Calculated properties

Q: What does r²SCAN+rVV10 give for TiSn2PtS8 (Cm)?
A: The density is 4.802 g/cm³, the mean distance to the nearest neighbour is 2.450 Å, the lattice constant a is 23.68 Å, the lattice constant b is 3.574 Å, the lattice constant c is 6.233 Å and the β of the conventional cell is 104.9 °.

Q: What does HSE06 give for CsSrCaO6Br (R3)?
A: The density is 4.449 g/cm³, the mean distance to the nearest neighbour is 1.998 Å, the lattice constant a is 5.837 Å, the lattice constant c is 16.57 Å and the mean distance from the Br site to its 6 nearest neighbours is 1.789 Å.